Computed values

* Ga3VO7 (R3m): DFT (r2SCAN) 11 component of the elastic stiffness tensor in Voigt notation 215 GPa, 12 component of the elastic stiffness tensor in Voigt notation 105 GPa, 13 component of the elastic stiffness tensor in Voigt notation 124 GPa, 33 component of the elastic stiffness tensor in Voigt notation 251 GPa, 44 component of the elastic stiffness tensor in Voigt notation 64.0 GPa, 14 component of the elastic stiffness tensor in Voigt notation 1.9 GPa
* monoclinic Ga2S3 (Cc): DFT (r2SCAN) 46 component of the elastic stiffness tensor in Voigt notation -10.7 GPa
* monoclinic Mn$_2$VO$_3$(PO$_4$) (Cm): r2SCAN+U and HSE06 11 component of the elastic stiffness tensor in Voigt notation 87.4 GPa, 12 component of the elastic stiffness tensor in Voigt notation 70.3 GPa, 13 component of the elastic stiffness tensor in Voigt notation 91.9 GPa, 22 component of the elastic stiffness tensor in Voigt notation 152 GPa, 23 component of the elastic stiffness tensor in Voigt notation 101 GPa, 33 component of the elastic stiffness tensor in Voigt notation 177 GPa
* SrAs (P-62m): r2SCAN+rVV10 and r2SCAN 11 component of the elastic stiffness tensor in Voigt notation 79.7 GPa, 12 component of the elastic stiffness tensor in Voigt notation 32.3 GPa, 13 component of the elastic stiffness tensor in Voigt notation 25.0 GPa, 33 component of the elastic stiffness tensor in Voigt notation 79.4 GPa, 44 component of the elastic stiffness tensor in Voigt notation 30.5 GPa
* tetragonal Zn$_2$TeSe (P$\bar{4}$m2): r2SCAN+rVV10 and r2SCAN 11 component of the elastic stiffness tensor in Voigt notation 103 GPa, 12 component of the elastic stiffness tensor in Voigt notation 27.7 GPa, 13 component of the elastic stiffness tensor in Voigt notation 47.8 GPa, 33 component of the elastic stiffness tensor in Voigt notation 81.0 GPa, 44 component of the elastic stiffness tensor in Voigt notation 36.5 GPa, 66 component of the elastic stiffness tensor in Voigt notation 17.2 GPa
* MgGa2Se4 (I-4): r2SCAN+rVV10 and r2SCAN 16 component of the elastic stiffness tensor in Voigt notation 1.7 GPa
* Ca4TbO(BO3)3 (Cm): DFT (r2SCAN) 46 component of the elastic stiffness tensor in Voigt notation 4.6 GPa
* cubic Ga$_7$AlSb$_8$ (F$\bar{4}$3m): r2SCAN+rVV10 and r2SCAN 11 component of the elastic stiffness tensor in Voigt notation 88.5 GPa, 12 component of the elastic stiffness tensor in Voigt notation 40.2 GPa, 44 component of the elastic stiffness tensor in Voigt notation 43.7 GPa
* monoclinic Zn$_2$Sn$_2$AsP$_3$ (C2): DFT (r2SCAN) 11 component of the elastic stiffness tensor in Voigt notation 126 GPa, 12 component of the elastic stiffness tensor in Voigt notation 52.4 GPa, 13 component of the elastic stiffness tensor in Voigt notation 35.2 GPa, 22 component of the elastic stiffness tensor in Voigt notation 107 GPa, 23 component of the elastic stiffness tensor in Voigt notation 52.2 GPa, 33 component of the elastic stiffness tensor in Voigt notation 125 GPa
* TaIrSe4 (Cm): r2SCAN+rVV10 and r2SCAN 44 component of the elastic stiffness tensor in Voigt notation 47.8 GPa, 55 component of the elastic stiffness tensor in Voigt notation 10.6 GPa, 66 component of the elastic stiffness tensor in Voigt notation 20.6 GPa, 15 component of the elastic stiffness tensor in Voigt notation 3.5 GPa, 25 component of the elastic stiffness tensor in Voigt notation -5.4 GPa, 35 component of the elastic stiffness tensor in Voigt notation -33.9 GPa
* monoclinic V$_2$OF$_7$ (Cm): r2SCAN+U+rVV10 and HSE06 44 component of the elastic stiffness tensor in Voigt notation 1.5 GPa, 55 component of the elastic stiffness tensor in Voigt notation 17.4 GPa, 66 component of the elastic stiffness tensor in Voigt notation 1.8 GPa, 15 component of the elastic stiffness tensor in Voigt notation -5.4 GPa, 25 component of the elastic stiffness tensor in Voigt notation 0.9 GPa, 35 component of the elastic stiffness tensor in Voigt notation -5.2 GPa
* Ca2InGaS5 (Cmc21): DFT (r2SCAN) 44 component of the elastic stiffness tensor in Voigt notation 27.0 GPa, 55 component of the elastic stiffness tensor in Voigt notation 33.6 GPa, 66 component of the elastic stiffness tensor in Voigt notation 28.7 GPa
* hexagonal InTa$_7$O$_{19}$ (P$\bar{6}$c2): DFT (r2SCAN) 11 component of the elastic stiffness tensor in Voigt notation 301 GPa, 12 component of the elastic stiffness tensor in Voigt notation 262 GPa, 13 component of the elastic stiffness tensor in Voigt notation 94.4 GPa, 33 component of the elastic stiffness tensor in Voigt notation 376 GPa, 44 component of the elastic stiffness tensor in Voigt notation 51.7 GPa
* CuAlTeSe (I212121): DFT (r2SCAN) 11 component of the elastic stiffness tensor in Voigt notation 84.1 GPa, 12 component of the elastic stiffness tensor in Voigt notation 48.7 GPa, 13 component of the elastic stiffness tensor in Voigt notation 50.6 GPa, 22 component of the elastic stiffness tensor in Voigt notation 88.5 GPa, 23 component of the elastic stiffness tensor in Voigt notation 51.0 GPa, 33 component of the elastic stiffness tensor in Voigt notation 87.0 GPa
* rhombohedral CaSc$_2$HfS$_6$ (R3): DFT (r2SCAN) 11 component of the elastic stiffness tensor in Voigt notation 124 GPa, 12 component of the elastic stiffness tensor in Voigt notation 64.1 GPa, 13 component of the elastic stiffness tensor in Voigt notation 55.2 GPa, 33 component of the elastic stiffness tensor in Voigt notation 119 GPa, 44 component of the elastic stiffness tensor in Voigt notation 38.7 GPa, 14 component of the elastic stiffness tensor in Voigt notation -3.6 GPa
* gamma-BaAlF5 (P21): DFT (r2SCAN) 44 component of the elastic stiffness tensor in Voigt notation 30.1 GPa, 55 component of the elastic stiffness tensor in Voigt notation 26.7 GPa, 66 component of the elastic stiffness tensor in Voigt notation 24.0 GPa, 15 component of the elastic stiffness tensor in Voigt notation 0.3 GPa, 25 component of the elastic stiffness tensor in Voigt notation -1.2 GPa, 35 component of the elastic stiffness tensor in Voigt notation 1.3 GPa
* HfZrS6 (Pm): r2SCAN+rVV10 and r2SCAN 46 component of the elastic stiffness tensor in Voigt notation 0.8 GPa
* monoclinic CaGe$_4$O$_9$ (C2): DFT (r2SCAN) 46 component of the elastic stiffness tensor in Voigt notation -15.9 GPa
* BiIrTe (P213): DFT (r2SCAN) 11 component of the elastic stiffness tensor in Voigt notation 242 GPa, 12 component of the elastic stiffness tensor in Voigt notation 59.4 GPa, 44 component of the elastic stiffness tensor in Voigt notation 65.1 GPa
* monoclinic TlV$_5$S$_8$ (Cm): r2SCAN and PBEsol+U 44 component of the elastic stiffness tensor in Voigt notation 44.6 GPa, 55 component of the elastic stiffness tensor in Voigt notation 35.0 GPa, 66 component of the elastic stiffness tensor in Voigt notation 43.4 GPa, 15 component of the elastic stiffness tensor in Voigt notation 1.2 GPa, 25 component of the elastic stiffness tensor in Voigt notation 7.1 GPa, 35 component of the elastic stiffness tensor in Voigt notation 13.0 GPa
* GeV3O9 (Cc): r2SCAN+U and HSE06 46 component of the elastic stiffness tensor in Voigt notation 1.3 GPa
* Li3CrO4 (P212121): r2SCAN+U and HSE06 44 component of the elastic stiffness tensor in Voigt notation 32.2 GPa, 55 component of the elastic stiffness tensor in Voigt notation 36.3 GPa, 66 component of the elastic stiffness tensor in Voigt notation 44.0 GPa
* rhombohedral Zn$_3$GaB$_6$PO$_{12}$ (R3m): DFT (r2SCAN) 11 component of the elastic stiffness tensor in Voigt notation 331 GPa, 12 component of the elastic stiffness tensor in Voigt notation 133 GPa, 13 component of the elastic stiffness tensor in Voigt notation 129 GPa, 33 component of the elastic stiffness tensor in Voigt notation 338 GPa, 44 component of the elastic stiffness tensor in Voigt notation 96.0 GPa, 14 component of the elastic stiffness tensor in Voigt notation 9.0 GPa
* CaLaFeCrO6 (Pc): r2SCAN+U and HSE06 11 component of the elastic stiffness tensor in Voigt notation 317 GPa, 12 component of the elastic stiffness tensor in Voigt notation 129 GPa, 13 component of the elastic stiffness tensor in Voigt notation 131 GPa, 22 component of the elastic stiffness tensor in Voigt notation 288 GPa, 23 component of the elastic stiffness tensor in Voigt notation 121 GPa, 33 component of the elastic stiffness tensor in Voigt notation 309 GPa
* Ca11Mn2N10 (Cm): r2SCAN and HSE06 11 component of the elastic stiffness tensor in Voigt notation 124 GPa, 12 component of the elastic stiffness tensor in Voigt notation 27.7 GPa, 13 component of the elastic stiffness tensor in Voigt notation 33.3 GPa, 22 component of the elastic stiffness tensor in Voigt notation 112 GPa, 23 component of the elastic stiffness tensor in Voigt notation 37.8 GPa, 33 component of the elastic stiffness tensor in Voigt notation 124 GPa
* monoclinic BaAg$_2$SiSe$_2$S$_2$ (C2): r2SCAN+rVV10 and r2SCAN 46 component of the elastic stiffness tensor in Voigt notation -5.0 GPa
* orthorhombic Al$_4$CO$_4$ (Cmc2$_1$): DFT (r2SCAN) 44 component of the elastic stiffness tensor in Voigt notation 90.9 GPa, 55 component of the elastic stiffness tensor in Voigt notation 78.8 GPa, 66 component of the elastic stiffness tensor in Voigt notation 65.7 GPa
* orthorhombic HgCd$_3$Se$_4$ (Pmn2$_1$): r2SCAN+rVV10 and r2SCAN 44 component of the elastic stiffness tensor in Voigt notation 11.5 GPa, 55 component of the elastic stiffness tensor in Voigt notation 11.5 GPa, 66 component of the elastic stiffness tensor in Voigt notation 12.4 GPa
* trigonal GaSiAsTe (P3m1): r2SCAN+rVV10 and r2SCAN 11 component of the elastic stiffness tensor in Voigt notation 114 GPa, 12 component of the elastic stiffness tensor in Voigt notation 25.0 GPa, 13 component of the elastic stiffness tensor in Voigt notation 13.2 GPa, 33 component of the elastic stiffness tensor in Voigt notation 25.0 GPa, 44 component of the elastic stiffness tensor in Voigt notation 9.7 GPa, 14 component of the elastic stiffness tensor in Voigt notation -5.5 GPa
* orthorhombic SiNF (Pmn2$_1$): r2SCAN+rVV10 and r2SCAN 44 component of the elastic stiffness tensor in Voigt notation 37.7 GPa, 55 component of the elastic stiffness tensor in Voigt notation 131 GPa, 66 component of the elastic stiffness tensor in Voigt notation 15.3 GPa
* tetragonal Zn$_4$TeSe$_2$S (I$\bar{4}$2m): DFT (r2SCAN) 11 component of the elastic stiffness tensor in Voigt notation 88.6 GPa, 12 component of the elastic stiffness tensor in Voigt notation 50.9 GPa, 13 component of the elastic stiffness tensor in Voigt notation 51.4 GPa, 33 component of the elastic stiffness tensor in Voigt notation 88.4 GPa, 44 component of the elastic stiffness tensor in Voigt notation 41.6 GPa, 66 component of the elastic stiffness tensor in Voigt notation 40.5 GPa
* rhombohedral NiCo$_4$VS$_8$ (R3m): r2SCAN+U and HSE06 44 component of the elastic stiffness tensor in Voigt notation 60.1 GPa, 55 component of the elastic stiffness tensor in Voigt notation 41.0 GPa, 66 component of the elastic stiffness tensor in Voigt notation 51.9 GPa, 15 component of the elastic stiffness tensor in Voigt notation -18.4 GPa, 25 component of the elastic stiffness tensor in Voigt notation 1.2 GPa, 35 component of the elastic stiffness tensor in Voigt notation 3.1 GPa